When chlorine in an interstitial position in Mg3WO6 (magnesium tungsten oxide) (space group R-3) is calculated with r2SCAN, against HSE06's band edges, the position of the defect's donor level below E_CBM is 2.27 eV, the deepest defect transition level, from the nearer of the VBM and CBM is 2.27 eV and the acceptor level above the VBM is 2.53 eV.
We ran r2SCAN meta-GGA on Mo2Ni21B6 (molybdenum nickel boride) (space group Fm-3m) (remark: the magnetic order is undecided) and found that its maximum local moment m_max is 0.40 μ_B, its magnetization is 0.02 T, its magnitude of the spin polarisation P at the Fermi energy is 3 % and its E(lowest non-FM order) − E(FM) is 1 meV per magnetic atom.